The (001) surface of Ba2CuO4 (space group I4/mmm) (6.4 Å film) was studied in PBEsol, where its surface energy σ equals 0.37 J m-2.